DFT results

r2SCAN ΔSCF on r2SCAN+rVV10 geometries gives a surface Zn atom (bonded to 3 O, and to Cl of the adsorbate; 1.5 Å below the adsorbate-free surface's top heavy atom) beside intact adsorbed Cl2 on bare amorphous InGaZnO4 (coverage 0.86 per nm²) (remark: its lab check passed, but had no case like this; one small patch, and a learned potential made the glass; partly dissociated, with a bond stretched by over 18%; its calibration, in a metal, may not carry over; at best metastable, as a reacted form is lower) a Zn 2p3/2 binding energy (referenced to the vacuum level of the adsorbate-free surface, calibrated to one measured line) of 1027.51 eV.

HSE06 gives C on O's site next to a vacancy of O in monoclinic ZrO2 (space group P21/c) (in the lowest form on its migration path) (remark: not checked against measurements) a minimum principal component of the elastic dipole tensor for q = 0 (positive = expansive) of 2.8 eV, an intermediate principal elastic dipole component, charge 0 (sign convention: positive = expansive) of 4.5 eV and a maximum eigenvalue of the elastic dipole tensor Pij for q = 0 (positive = expansive) of 7.5 eV.

LDA predicts that wurtzite Ga0.75Sc0.25N with 8.33% B on the cation sublattice (zero pressure, one Ga32Sc12B4N48 SQS) (remark: not checked against measurements) has a cell length a of 3.218 Å and a unit-cell parameter c of 5.084 Å.

HSE06 gives an interstitial H atom close to the interface of HfO2/SiO2 with Si0.75Ge0.25(001) pseudomorphically strained to Si (in Si0.75Ge0.25, 6.6 Å from the lower Si0.75Ge0.25(001)/SiO2 interface (no. 4), bonded to 2 Si for q = +1 and 1 Si for q = -1) (remark: one site in one model; a metastable level; this method missed its lab check) a (0/-1) charge transition level above the VBM of Si0.75Ge0.25 of 0.37 eV, a CTL (0/-1) depth below the Si0.75Ge0.25 CBM of 0.55 eV, an ε(0/-1) − E_VBM, a-HfO2 of 3.85 eV, a thermodynamic transition level (0/-1), energy below the conduction band minimum of amorphous HfO2 of 1.71 eV, an ε(0/-1) − E_VBM, a-SiO2 of 4.41 eV and a thermodynamic transition level (0/-1), energy below the conduction band minimum of amorphous SiO2 of 3.06 eV.

HSE06 predicts that N on S's site beside N on S's site in the same plane in free-standing monolayer 2H-MoS2 (remark: a charge is only barely stable) has an upper limit of the stable charge-state range of 0.00 e and a lower end of the range of stable charges of -2 e.

RPBE gives a single N adatom on bare ZrN(100) (remark: not checked against measurements; the program warned about an electronic state) an energy change on adsorbing an isolated atom on the surface (negative if bound) of -4.163 eV.

LAK on r2SCAN geometries predicts that an O atom (bonded to 1 In and 3 Zn at 1.94 to 2.12 Å) in amorphous In-Zn oxide (In:Zn = 1:5) (defect-free, quenched sample 2) (remark: such values missed their lab check; a learned potential made the glass) has a ¹⁷O C_Q of 1.75 MHz.

PBE0-D3(BJ)//ωB97X-D3(BJ) predicts that the CrBr3 + O⁺ + 2e⁻ channel in the electron ionization of gas-phase CrOBr3 (remark: not checked against measurements) has a thermochemical threshold at 0 K of 17.56 eV.

HSE06-D3(BJ)//r2SCAN+rVV10 predicts that the reaction GeH4(g) + Cl* → H* + GeH3Cl(g) (exchange with a surface group; the two bonds swap partners) at a surface Si atom on strained Si0.5Ge0.5(001)-(2×1):Cl, lattice-matched in plane to Si (strain −2.0%) (2.36 nm² supercell) (remark: not checked against measurements; one random arrangement of the alloy) has an adsorption energy before reaction, E(adsorbed) − E(separated) of -0.17 eV, an energy change on going from the separated reactants to the separated products of 0.27 eV, an energy of reaction from isolated reactants to adsorbed products, before any product desorbs of 0.12 eV and an energy required to desorb the gaseous product of 0.15 eV.

HSE06 gives Bi on Sn's site in Zn2SnO4 (space group P4122) (remark: spin-orbit coupling matters here, and is left out; a charge may not be stable; the host's gap may be too narrow; this method missed its lab check) a (0/+) defect level above the top of the valence band of 2.51 eV, a (0/+) defect level below the bottom of the conduction band of 0.82 eV, a (−/0) defect level above the top of the valence band of 2.57 eV and a (−/0) defect level below the bottom of the conduction band of 0.76 eV.

r2SCAN on HSE06 geometries predicts that the (Ge_Si + O_i) complex in α-quartz SiO2 (charge +2, spin 1, about C1 symmetry, nucleus: O with 1 O at 1.22 Å and 1 Si at 1.93 Å, 1.22 Å from the atom with the most spin) (remark: in a test radical the isotropic part was over 25% off the all-electron value) has a ¹⁷O isotropic hyperfine coupling constant of -54.8 MHz and an A_dip(¹⁷O) (A∥ = A_iso + 2A_dip) of 33.4 MHz.

PBEsol predicts that rutile TiO2 with 1 Ti replaced by Sc and 1 by V in a supercell of 8 formula units (lowest-energy configuration found, relaxed to zero stress, space group P1, parent rutile axes with a ≤ b) (remark: not checked against measurements) has an a-axis length of 4.629 Å, a b of 4.634 Å, a c-axis length of 2.958 Å, a volume per formula unit of 31.72 Å^3 and a maximum deviation of the cell angles from 90° of 0.7 °.

r2SCAN-D4//ωB97X-D3(BJ) gives the gas-phase dissociative ionization e⁻ + ZnEt(NHtBu) → Zn(NHtBu) + C2H5⁺ + 2 e⁻ (remark: not checked against measurements) a thermochemical threshold at 0 K of 11.02 eV.

RPBE//r2SCAN+rVV10 predicts that the reaction Hf(NMe2)4 → Hf(NMe2)3* + NMe2* (Hf(NMe2)4 = tetrakis(dimethylamido)hafnium) on Ru (0001), bare (surface cell area 1.01 nm²) (remark: r2SCAN+rVV10 missed its lab check on barriers; crowded by its periodic images) has a reaction barrier from the adsorbed state of 0.65 eV and an ETS − E(separated reactants) of 1.00 eV.

HISS predicts that one absorbed water molecule (undissociated or split into a hydroxyl pair) in an amorphous oxide with cation ratio In:Ga:Zn = 1:1:2 (at a site beside a void where it rests at charge 0 as two hydroxyls, with O bonded to Ga at 1.88 Å, In at 2.18 Å, and O bonded to Zn at 1.99 Å, Ga at 2.06 Å, Zn at 2.09 Å) (remark: a learned potential made the glass; not checked against measurements, and a related check on crystals missed; one site in one model) has a dissociation energy ΔE_diss (intact molecule → two hydroxyls) of -0.30 eV.

PBE0-D3(BJ)//ωB97X-D3(BJ) gives the CF2CHO + F⁺ + 2e⁻ channel in the electron ionization of gas-phase CF3CHO (parent molecule: trifluoroacetaldehyde) a thermochemical threshold at 0 K of 22.02 eV.